DFT results

Q: What does r2SCAN+rVV10 give for Nb<sub>3</sub>Bi<sub>5</sub>O<sub>15</sub> (Pnc2, orthorhombic)?
A: The in-plane electron effective mass is 0.58 m0, the conduction-band density-of-states effective mass is 1.6 m0, the N<sub>C</sub> (300 K) is 4.9e+19 cm^-3, the energy separation to the next conduction band is 0.00 eV, the hole effective mass is 6.8 m0 and the hole effective mass parallel to the layers is 4.6 m0.

Task: estimate the r²SCAN result for Ag7Zn4Al (C2/m).
Answer: Bader partial charge averaged over Ag sites -0.32 e, Bader partial charge averaged over Zn sites 0.26 e and Bader partial charge averaged over Al sites 1.16 e